Simulation summary

GaAlO3 [Cm], +2% biaxial strain in the (001) plane by PBE+D3(BJ) (remark: doubtful) => harmonic mean of the directional hole effective masses 4.625 m0
Sc2Al3B3N8 [Pm], at 2 GPa by mBJ => harmonic mean of the directional hole effective masses 1.425 m0
HgSO4 [F-43m] by LDA => harmonic mean of the directional hole effective masses 5.896 m0, elastic tensor component C11 63.80 GPa, elastic tensor component C12 71.68 GPa, elastic tensor component C44 -11.86 GPa
KAuO2 [Cmcm], -2% uniaxial strain along [001] by PBE+D3 (remark: doubtful) => harmonic mean of the directional hole effective masses 2.823 m0